Compound, Space group, System, Method, Result
D019 Co₃W, P6₃/mmc, -, DFT-r2SCAN, "rms displacement at 298 K (W, c) 0.053 Å; rms displacement at 298 K (W, perpendicular to c) 0.053 Å; rms displacement at 298 K (Co, c) 0.057 Å; rms displacement at 298 K (Co, perpendicular to c) 0.057 Å"
wakefieldite (O₄VY), -, valence-band holes, HSE06 + SOC, Seebeck coefficient at 900 K (doping 1e+18 per cm³) 866 μV/K; Seebeck coefficient at 900 K (doping 1e+19 per cm³) 668 μV/K; Seebeck coefficient at 900 K (doping 1e+20 per cm³) 470 μV/K; Seebeck coefficient at 900 K (doping 1e+21 per cm³) 275 μV/K